Calculated properties

monoclinic K2Ge2Se5 (space group No. 11) was studied in GGA-PBE (remark: doubtful: the cell may not be fully relaxed), where its hole mass (harmonic mean over directions) equals 2.349 m_e.
rhombohedral aluminum(III) oxide (space group No. 148) (ε_biax = -4.5% in the (0001) plane, all other strains zero) was studied in mBJ (remark: doubtful), where its hole mass (harmonic mean over directions) equals 1.631 m_e.